First-principles data

| crystal | case | functional | remark | VBM depth below vacuum [eV] |
|---|---|---|---|---|
| W2S3Se | sheet, ε = +1.5% along the shortest lattice translation, zero transverse strain | r²SCAN | doubtful | 5.55 |
| Sc2SSeTe | sheet | GGA-PBE | doubtful | 5.58 |
| GaIn5Se6 | sheet, biaxially strained in plane by +1% | GGA-PBEsol | doubtful | 5.88 |
| MoSe2 | sheet, biaxially strained in plane by +2.25% | HSE06@PBE | - | 5.53 |
| ZrSSe | sheet | WC | - | 5.87 |
| In8Te2Se5S | sheet | LAK | - | 6.04 |
| MoWSe4 | sheet, biaxially strained in plane by +1% | rSCAN | - | 5.55 |
| PtZrSn2S4Se4 | sheet, uniaxially strained in-plane by +0.75%, normal to a shortest lattice vector | GGA-PBEsol | - | 5.86 |
| GaBiTe3 | sheet, same cell size and shape as BiSbTe3 | WC | doubtful | 4.50 |
| GeSb2Te4 | sheet | LDA | doubtful | 4.75 |
| SnSe | sheet, biaxially strained in plane by +1.5% | GGA-PBEsol | - | 4.41 |
| WSTe | sheet | GGA-PBEsol | doubtful | 4.40 |
| HfPtS2Se2 | sheet | PBE0@PBE | doubtful | 6.62 |
| Sn3GeS8 | sheet, uniaxially strained by +2% along a shortest lattice vector | GGA-PBEsol | - | 6.69 |
| In2Bi2SeTe5 | sheet | GGA-PBEsol | doubtful | 5.17 |
| W2HfS3Se3 | sheet, biaxially strained in plane by +1.5% | HSE06@PBE | - | 5.87 |
| WMoS2Te2 | sheet | GGA-PBE | doubtful | 5.03 |
| In2SeS | sheet, biaxially strained in plane by +3% | GGA-PBE | doubtful | 6.12 |
| GeSb2Se2Te2 | sheet | r²SCAN | - | 4.95 |
| PbSeO3 | sheet, biaxially strained in plane by +0.75% | GGA-PBEsol | - | 5.99 |
| ZrHfS4 | sheet, biaxially strained in plane by +6% | GGA-PBE | - | 6.62 |
| InGe2SbS5 | sheet, +1.2% biaxial strain in its plane | HSE06@PBE | doubtful | 5.80 |
| MgBr2 | sheet | PW91 | - | 7.47 |
| In6TeS5 | sheet, uniaxially strained by +1.5% along a shortest lattice vector | r²SCAN+rVV10 | doubtful | 6.53 |
| CdTeMoO6 | sheet | r²SCAN+rVV10 | - | 8.34 |
| MgO | sheet | GGA-PBEsol | - | 5.00 |
| ZrS2 | sheet, biaxially strained in plane by +2% | LDA | - | 6.64 |
| WSSe | sheet | WC | doubtful | 5.11 |
| Mg2SnSe6O | sheet | PBEsol+D3(BJ) | doubtful | 6.19 |
| PbS | sheet, same cell size and shape as PbSe | optB88-vdW | - | 5.02 |
| BiSBr | sheet | r²SCAN | - | 7.03 |
| ZnCdBr4 | sheet | GGA-PBE | - | 7.15 |